First-principles data

TiB2 [P6/mmm], V on Ti's site, rich limits set by the pure elements or spontaneous vacancies, ignoring other compounds; r²SCAN (remark: not checked against measurements; may not be converged with the cell's size); dissolution energy of V from bulk V (Ti-rich): 1.10 eV; dissolution energy of V from bulk V (B-rich): -2.26 eV
wurtzite ZnO, complex of a Ga-for-Zn substitution and a Cu-for-Zn substitution, charge +1, spin 1/2, about C1 symmetry, nucleus: O with 1 Cu at 1.92 Å and 3 Zn at 1.95 to 2.00 Å, 1.92 Å from the atom with the most spin; HSE; a_iso(¹⁷O): -13.7 MHz; A_dip(¹⁷O) (A∥ = A_iso + 2A_dip): -9.59 MHz; ¹⁷O quadrupole coupling constant: -0.79 MHz; nuclear quadrupole coupling asymmetry η: 0.67; Voronoi atomic spin population ρ: 0.051 electrons; s-projected spin magnetization within the atom's PAW sphere: 0.002 electrons
otherwise clean GaN(10-10), reaction NH3(g) + CH3* → NH2* + CH4(g) (exchange with a surface group; the molecule's H atom bonds to the surface group's C atom, and the rest of the molecule stays on the surface) at a surface Ga atom, a neighbouring N bears H, 1.32 nm² cell; HSE06-D3(BJ)//r²SCAN+rVV10 (remark: not checked against measurements; a higher saddle may lie on the way; the barrier may be largely the molecule's release from another site; the saddle covers only a later part of the step); energy barrier measured from the adsorbed state: 1.57 eV; apparent activation energy (TS relative to the separated reactants): -0.10 eV
monolayer AlGaS₂Se in the α-In₂Se₃ structure (bottom to top: S-Al-Se-Ga-S), relaxed from a polar start, fourfold metal below and sixfold above; r²SCAN+rVV10 (remark: another form is lower than the polar one); lattice constant: 3.635 Å
amorphous In-Ga-O with In:Ga = 1:5, Ga atom (bonded to 4 O; 2.52 Å from the defect) at an O vacancy holding two H (charge +2; as one H on metal and a hydroxyl; the missing O was bonded to 3 Ga; nearest metals Ga at 1.8 Å, Ga at 2.1 Å, Ga at 2.1 Å, Ga at 3.1 Å and Ga at 3.6 Å); r²SCAN (remark: such values missed their lab check; a learned potential made the glass); C_Q(⁷¹Ga): -31.6 MHz; asymmetry parameter of the nuclear quadrupole interaction: 0.71
SiH₂I adsorbed on silicon-terminated PtSi(011) (lattice axes b < a < c) with a precoverage of 17.7 Pt per nm², 1.58 nm² cell; rev-vdW-DF2 (remark: the surface itself rearranges; an adsorbed state may be short-lived); adsorbate net charge from Bader charge analysis: 0.98 e; work function shift upon adsorption: -0.41 eV; highest harmonic wavenumber of the adsorbate: 2141 cm⁻¹
intermetallic Ru₂Al₃ [I4/mmm, tetragonal], Cu-for-Al substitution, the lowest of the inequivalent sites; RPBE on r²SCAN geometries (remark: not checked against measurements); Cu impurity formation energy, referenced to bulk Cu and bulk Al: 1.63 eV
slab model of the tetragonal Hf₀.₅Zr₀.₅O₂ (101) surface (P42/nmc, free-standing, 6 cation layers), indexed on a 3.6 × 3.6 × 5.2 Å cell, Hf and Zr in alternate planes, 1×2 cell, bare, doped with 2 Y for Hf and 1 O vacancy per 90 Å² cell, dopants in the second cation layer at the face with the lower vacuum level before doping; PBEsol on r²SCAN+rVV10 geometries (remark: not checked against measurements); dissolution energy of bixbyite Y₂O₃ with displaced host cations forming monoclinic HfO₂: -0.674 eV per Y; doping-induced change in the vacuum-level step (face with the higher undoped vacuum level minus face with the lower): 0.29 eV
vanadium nitride VN [P6̄m2, hexagonal], Ge-for-vanadium substitution, rich limits set by the pure elements or spontaneous vacancies, ignoring other compounds; RPBE on r²SCAN geometries (remark: not checked against measurements); dissolution energy of Ge from bulk Ge (V-rich): 5.36 eV; dissolution energy of Ge from bulk Ge (N-rich): 3.42 eV
Hf [P6₃/mmc, hexagonal], F on an interstitial site at the deformation-type I2 stacking fault on (0001); r²SCAN; d_min(F–X) at the minimum-energy site in the fault, X = any neighbouring atom: 2.296 Å; nearest-neighbor distance of F far from the fault: 2.335 Å; relaxation volume at a bulk-like site far from the fault plane: 6.0 Å³
clean Al(111) + 4.8 Br/nm², recoil ejection of AlBr2 from the surface, kick along the outward normal to the group AlBr2 as a whole, which has 1 Al-Al and 1 Al-Br bonds to the surface and whose Al lies 0.98 Å below the highest atom, 0.83 nm² cell at 0 K, one trajectory after a recoil of 4.764 eV; r²SCAN molecular dynamics; polar ejection angle θ of AlBr₃ at the moment of escape: 22 deg; in-plane centre-of-mass kinetic energy of the AlBr₃ group as it comes free: 0.01 eV; E_kin (rot. + vib.) of the outgoing AlBr₃ as it escapes the surface: 0.47 eV; slab kinetic energy as AlBr₃ clears the surface: 1.39 eV; greatest atomic displacement in the substrate at the instant the recoiling AlBr₃ escapes: 3.81 Å
Pd in place of one Mo atom 1.4 Å below the Mo(100) surface; rev-vdW-DF2; height of Pd relative to the top atomic plane of the clean surface: -1.09 Å; Pd displacement from the ideal lattice site: 0.35 Å; Pd–Mo NN distance: 2.83 Å; Bader charge on Pd: -0.77 e; greatest distance moved by a host atom: 0.58 Å
reaction Ru(cymene)(tmm)* + O* → Ru(cyclo[C(CH(CH3)2)CHCHC(CH2)CHCH])(tmm)* + OH* on Ru(0001) precovered with 5.0 O per nm², 1.59 nm² cell, cymene: p-cymene, tmm: trimethylenemethane; rev-vdW-DF2 (remark: this method missed its lab check on clean surfaces' barriers); barrier height from the separately adsorbed reactants: 1.23 eV
4H-SiC [P6₃mc, hexagonal], Nb-for-Si substitution, 4H polytype, charge 0, spin 1/2, on the quasi-cubic site of Si, about C1 symmetry, nucleus: Nb with 4 C at 2.02 to 2.12 Å, part of the defect and with the most spin; DD-PBE0 on HSE06 geometries (remark: not checked against measurements; not fully relaxed); nuclear quadrupole coupling constant for niobium-93: -54.0 MHz
one adsorbed Pt atom on an Ni(100) substrate; RPBE; nearest-neighbor Ni distance at the saddle point of the minimum-barrier hop: 2.35 Å; elevation above the unadsorbed surface's outermost atom at the activated state of the easiest hop: 1.88 Å; Bader charge at the transition state of the lowest-barrier hop: -0.41 e; magnitude of the Hirshfeld atomic spin population N↑ − N↓ of the adatom at the easiest hop's saddle point: 0.44 Bohr magnetons
hydroxylated monoclinic HfO2(001), with 7.6 bridging OH per nm², band of the Hf-O stretch of O bonded to three Hf (mixed with the antisymmetric Hf-O stretch of O bonded to three Hf; the lower in wavenumber of 2 such; one mode per cell) at the reacting site after the step O-H* + O-HfCl3* → (O)2HfCl2* + HCl (earlier: HfCl4 binds at O-H and loses Cl as HCl; one surface proton had also moved), 1.1 nm² cell; r²SCAN+rVV10 (remark: the product may have lower forms); avg. bond length (stretching bonds): 2.157 Å; Cartesian force constant of the bonded pair projected onto the bond axis: 3.8 eV/Å²